DFT results

Formula & Symmetry & Method & ΔEf [eV/atom] \\
\hline
cubic Fr₂KLaI₆ & Fm-3m & r2SCAN meta-GGA & -1.9 \\